Simulation summary

DFT-HSE06 run on Si in place of C close to the boundary between the SiO2 film and the 4H-SiC(1-100) substrate, 4H-SiC region, 1.0 Å from interface no. 2, 4 Si in the site's first coordination shell (remark: one site in one model; one charge is only metastable; its rebonding leaves an atom further out short of a bond; this method missed its lab check; includes rebonding) finished: Franck–Condon level for +2 → +1 above the valence band top of 4H-SiC = 1.84 eV, reorganisation energy released in charge state +1 after vertical charge transition from +2 = 1.85 eV, ΔQ (+2/+1) = 4.3 amu^½ Å